LuY₂Cu (space group P4/mmm) | r2SCAN | bulk resistivity at room temperature: 95.4 uOhm cm